When a complex of Al on the Hf site and N on the O site (Al_Hf–N_O) in HfO2 (Pca2_1) (charge +1, spin 1/2, on the O site with 3 Hf at a mean 2.10 Å, about C1 symmetry, nucleus: O with 3 Hf at 2.03 to 2.13 Å, 2.59 Å from the atom with the most spin) is calculated with r²SCAN on HSE06 geometries (remark: the electron may be partly the host's own), the ¹⁷O quadrupole coupling constant is 1.61 MHz and the integrated spin magnetization in the atom's Voronoi volume is 0.034 electrons.